First-principles data

[PBEsol at r²SCAN's lattice] rhombohedral LaAlO3 [#167], hydrogen–hydrogen complex (H_i–H_i), charge +2, Ci symmetry, local vibrational mode: the 3rd highest of 5, shared by the defect's H and H: vibrational frequency in the harmonic approximation = 1153 1/cm
[DD-RSH-CAM] InAlP2 [P-4m2], interstitial Mg (remark: a lower state may be missing; the guest may have taken a host atom's site; this method missed its lab check): (2+/0) transition level above the valence band = 2.05 eV, (2+/0) transition level below the conduction band = 0.33 eV